Formula & Symmetry & Theory & Result & measured \\
\hline
NbHfC2 & P4/mmm, #123 & r²SCAN & lowest Γ-point phonon frequency excluding acoustic modes (imaginary reported as negative) 187.2 1/cm & - \\
zabuyelite (Li2CO3) & C2/c & GGA-PBEsol & lowest Γ-point phonon frequency excluding acoustic modes (imaginary reported as negative) 91.23 1/cm; one-third of the trace of the high-frequency dielectric tensor 2.452; long-wavelength refractive index n_∞ averaged over polarisation directions 1.566 & refractive index 1.43 (monoclinic, at 589 nm, lower of two listed values) \\